First-principles data

HCOO adsorbed on Ru(0001) precovered with 1.3 cod per nm², 1.59 nm² cell, cod: 1,5-cyclooctadiene | optB88-vdW//rev-vdW-DF2 (remark: the same calculation in rev-vdW-DF2 missed its lab check on clean surfaces) | formation energy (against H2O(g), CH4(g) and H2(g)) 0.56 eV
adsorbed Ni(CH3)Cl on Al-terminated Ni2Al3(10-11) | rev-vdW-DF2 (remark: this method missed its lab check) | formation energy (against Ni(s), CH4(g), HCl(g) and H2(g)) -2.08 eV
CN adsorbed on (110)-oriented, Al/Co-terminated CoAl after predeposition of 14.3 Al atoms per nm², cell cross-section 0.91 nm^2 | r²SCAN+rVV10//rev-vdW-DF2 (remark: the same calculation in rev-vdW-DF2 missed its lab check on clean surfaces; the slab's lower magnetic state isn't used) | formation energy (against CH4(g), NH3(g) and H2(g)) 2.31 eV | change in adsorption energy from the clean surface (positive if weaker) 0.57 eV
N on O's site near the interface of amorphous Al2O3 on amorphous InGaZnO4, 5.2 Å into the amorphous Al2O3 from interface 2, at a site bonded to 3 Al, Fermi level at the VBM of amorphous InGaZnO4, against N2 molecules and O2 molecules | HSE (remark: one site in one model; a nearby site is lower; a lower state of another sort isn't counted; includes a wider rearrangement of the stack; not converged with the cell's size; an unsure charge correction; not checked against measurements) | formation energy (charge +4) -3.51 eV
H_i close to the Si(001)–HfO2 boundary, 0.8 Å into the amorphous HfO2 from interface 2, the lower (001) face of Si against HfO2, bonded to 1 O at charge +1, bonded to 2 Hf at charge -1, Fermi level at the VBM of Si, against H2 molecules | HISS (remark: one site in one model; not checked against measurements) | formation energy (charge +1) -0.93 eV
Mo(NH3)(PF3)4 on Mo/N-terminated β-Mo2N(001) | r²SCAN+rVV10//rev-vdW-DF2 (remark: the same calculation in rev-vdW-DF2 missed its lab check; some starts fell apart, so it may be short-lived) | formation energy (against Mo(s), HF(g), PH3(g), NH3(g) and H2(g)) -11.08 eV
SiHSiH on Ir(100) | RPBE//rev-vdW-DF2 (remark: the same calculation in rev-vdW-DF2 missed its lab check; some starts fell apart, so it may be short-lived) | formation energy (against SiH4(g) and H2(g)) -2.74 eV
chlorine interstitial in a-In2O3, where at charge -1 it settles as chloride, Cl forming 2.46 Å and 2.93 Å bonds to In, Fermi level at the bottom of the conduction band, ½Cl2 as the reference state | HSE06 (relaxed in HSE06) (remark: a learned potential made the glass; not checked against measurements; one site in one model; includes a lasting rearrangement of the glass) | formation energy (charge -1) -0.05 eV
Cl on O's site in amorphous In-Zn oxide (In:Zn = 1:5), at an O site originally bonded to Zn at 1.94 Å, Zn at 1.94 Å, Zn at 2.03 Å, Zn at 2.14 Å, Fermi level at the conduction band minimum, against ½Cl2 and ½O2 | DD-PBE0 (remark: a learned potential made the glass; not checked against measurements; one site in one model; includes a lasting rearrangement of the glass) | formation energy (charge +1) 0.87 eV
Ti(NH3)CpCl adsorbed on N/Ti-terminated TiN(100) | RPBE//rev-vdW-DF2 (remark: the same calculation in rev-vdW-DF2 missed its lab check) | formation energy (against Ti(s), CH4(g), HCl(g), NH3(g) and H2(g)) 4.15 eV
CHNH2 adsorbate on the Al/Ru-terminated RuAl(110) facet | optB88-vdW//rev-vdW-DF2 (remark: the same calculation in rev-vdW-DF2 missed its lab check) | formation energy (against CH4(g), NH3(g) and H2(g)) 0.69 eV
interstitial O near SiO2 on Si-strained Si0.5Ge0.5(001), 2.4 Å into the amorphous SiO2 from interface 1, bonded to 2 Si at charge 0, bonded to 2 Si at charge -2, Fermi level at the VBM of Si0.5Ge0.5, against O2 molecules | r²SCAN (remark: one site in one model; the defect moves or rebonds away from this site; its depth differs with its charge; not checked against measurements) | formation energy (charge -1) 0.73 eV
CH2CHCC adsorbed on Si/Ti-terminated Ti5Si3(0001) | RPBE//rev-vdW-DF2 (remark: the same calculation in rev-vdW-DF2 missed its lab check; the program warned about an electronic state) | formation energy (against CH4(g) and H2(g)) 4.58 eV
SiH3_ad on the Si-terminated (112) facet of tetragonal WSi2 in the presence of 14.5 preadsorbed silicon atoms per nm², cell cross-section 1.24 nm^2 | rev-vdW-DF2 (remark: this method missed its lab check on clean surfaces; the surface itself rearranges; the search may have missed a lower arrangement of the layer) | formation energy (against SiH4(g) and H2(g)) -1.06 eV
Ni(CH2CHCH2)Cp adsorbed on Ni-terminated δ-Ni2Si(100) (axes b < a < c) precovered with 3.8 Cl per nm², cell cross-section 1.05 nm^2 | rev-vdW-DF2 (remark: this method missed its lab check on clean surfaces) | formation energy (against Ni(CH2CHCH2)Cp(g)) -2.33 eV | change in adsorption energy from the clean surface (positive if weaker) 0.92 eV
O_i point defect near the interface of a-HfO2 on a-InGaZnO4, 0.8 Å into the amorphous InGaZnO4 from interface 2, bonded to 1 Hf + 1 In + 1 O at charge +1, bonded to 1 Ga + 2 Hf at charge -2, Fermi level at the VBM of amorphous InGaZnO4, against O2 molecules | HSE (remark: one site in one model; includes a wider rearrangement of the stack; not converged with the cell's size; not checked against measurements) | formation energy (charge -2) 5.56 eV
CHC adsorbed on C-precovered Rh(111) with 4.0 C atoms per nm², cell cross-section 1.01 nm^2 | r²SCAN+rVV10//rev-vdW-DF2 (remark: the same calculation in rev-vdW-DF2 missed its lab check on clean surfaces; the slab's lower magnetic state isn't used) | formation energy (against CH4(g) and H2(g)) 3.15 eV | change in adsorption energy from the clean surface (positive if weaker) 0.58 eV
SiF2I adsorbed on Si-terminated HfSi(210) (axes b < c < a) | r²SCAN+rVV10//rev-vdW-DF2 (remark: the same calculation in rev-vdW-DF2 missed its lab check) | formation energy (against HF(g), SiH4(g), HI(g) and H2(g)) -5.02 eV
Ga vacancy near the SiO2/Al0.25Ga0.75N interface, polar faces, 5.8 Å into the Al0.25Ga0.75N from interface 1, the metal face, (0001), of Al0.25Ga0.75N against SiO2, at a site bonded to 4 N, Fermi level at the VBM of Al0.25Ga0.75N, against α-Ga | HISS (remark: one site in one model; the defect moves or rebonds away from this site; not converged with the cell's size; a hybrid's energy for a metal is a doubtful reference; not checked against measurements) | formation energy (charge +2) 5.32 eV
O vacancy near the interface of HfO2 on SiO2 on Si(001), 1.8 Å into the amorphous HfO2 from interface 3, the second interface of SiO2 with HfO2, at a site bonded to 3 Hf, Fermi level at the VBM of Si, against O2 molecules | HISS (remark: one site in one model; not checked against measurements) | formation energy (charge +1) 5.62 eV | formation energy (charge 0) 7.00 eV
O vacancy close to the o-Hf0.5Zr0.5O2(100)/a-Al2O3 heterointerface, 1.3 Å into the amorphous Al2O3 from interface 1, at a site bonded to 3 Al, Fermi level at the VBM of orthorhombic Hf0.5Zr0.5O2, against O2 molecules | HSE (remark: one site in one model; includes a wider rearrangement of the stack; not converged with the cell's size; a lower structure may be missing; not checked against measurements) | formation energy (charge +2) -1.29 eV
O2_i molecule in a-In-Ga-Zn-O at an In:Ga:Zn atomic ratio of 2:1:1, avg. of sites next to voids, E_C − E_F = 0, ref. O2(g) | r²SCAN (remark: a learned potential made the glass; not checked against measurements, and a related check on crystals missed; without dispersion) | formation energy (charge 0) 0.62 eV | formation energy (charge -1) 0.25 eV | formation energy (charge -2) -0.09 eV
gallium vacancy near the interface of HfO2 with the (0001) surface of GaN, GaN side of interface 1, 3.5 Å in, Ga-face GaN(0001) in contact with HfO2, bonded to 4 N, E_F at VBM of GaN, against α-Ga | HSE (remark: one site in one model; a hybrid's energy for a metal is a doubtful reference; not checked against measurements) | formation energy (charge -1) 8.44 eV | formation energy (charge -2) 9.96 eV | formation energy (charge -3) 11.96 eV
interstitial C near the interface of SiO2 on 4H-SiC(1-100), 6.2 Å into the 4H-SiC from interface 2, bonded to 1 C + 2 Si at charge +2, bonded to 4 Si at charge -2, Fermi level at the VBM of 4H-SiC, against graphite | r²SCAN (remark: one site in one model; not checked against measurements) | formation energy (charge +2) 4.71 eV | formation energy (charge +1) 5.16 eV | formation energy (charge 0) 6.28 eV
interstitial H near the interface of amorphous Y2O3 on amorphous SiO2, 3.9 Å into the amorphous SiO2 from interface 1, bonded to 1 O at charge +1, bonded to 1 Si at charge -1, Fermi level at the VBM of amorphous Y2O3, against H2 molecules | r²SCAN (remark: one site in one model; not checked against measurements) | formation energy (charge +1) -0.79 eV | formation energy (charge 0) 2.26 eV
substitutional aluminum (Al_Zr) near the interface in an amorphous ZrO2-on-Al2O3 stack, both layers amorphous, 2.7 Å into the amorphous ZrO2 from interface 1, at a site bonded to 8 O, Fermi level at the VBM of amorphous ZrO2, against fcc Al and hcp Zr | HSE (remark: one site in one model; a hybrid's energy for a metal is a doubtful reference; not checked against measurements) | formation energy (charge 0) 4.48 eV
Cl_O defect in amorphous InGaZnO4, O site with d(O–Ga) = 1.83 Å and d(O–Zn) = 1.93, 1.96 Å in the defect-free cell, ε_F at CBM, μ = ½E(Cl2) and ½E(O2) | r²SCAN (remark: a learned potential made the glass; not checked against measurements; one site in one model; includes a lasting rearrangement of the glass) | formation energy (charge +1) -0.22 eV
interstitial Si near the interface of Si4O5N2 on Si(001), 1.6 Å into the Si from interface 1, bonded to 1 N + 1 O + 1 Si at charge +2, bonded to 2 Si at charge -1, Fermi level at the VBM of Si, against Si | r²SCAN (remark: one site in one model; its depth differs with its charge; not checked against measurements) | formation energy (charge +2) 2.78 eV | formation energy (charge -1) 3.64 eV
substitutional gallium (Ga_Al) near the interface in an amorphous Al2O3-on-InGaZn4O7 stack, both layers amorphous, 0.0 Å into the amorphous InGaZn4O7 from interface 2, at a site bonded to 4 O, Fermi level at the VBM of amorphous InGaZn4O7, against α-Ga and fcc Al | HISS (remark: one site in one model; a hybrid's energy for a metal is a doubtful reference; not checked against measurements) | formation energy (charge 0) 3.15 eV
O vacancy near the amorphous ZrO2/amorphous SiO2 interface, 3.0 Å into the amorphous ZrO2 from interface 2, site bonded to 4 Zr, E_F at the VBM of amorphous ZrO2, vs. O2 molecules | r²SCAN (remark: one site in one model; not checked against measurements) | formation energy (charge +1) 2.45 eV | formation energy (charge 0) 6.05 eV
oxygen vacancy in amorphous indium–hafnium–zinc oxide (In:Hf:Zn atomic ratio 3:1:2), averaged over 3 sites having 4 In about the O site, Fermi energy at the conduction band edge, with respect to ½O2 | HSE (remark: a learned potential made the glass; not checked against measurements; some of its traps are shallow in r2SCAN, and may ionise in a larger cell; at some sites another trap is over 1 eV lower) | formation energy (charge 0) 3.17 eV
a Si vacancy near the interface of pseudomorphic Si on Si0.75Ge0.25(001), 2.1 Å into the Si0.75Ge0.25 from interface 1, at a site bonded to 4 Si, Fermi level at the VBM of Si0.75Ge0.25, against Si | HISS (remark: one site in one model; not checked against measurements) | formation energy (charge -2) 6.47 eV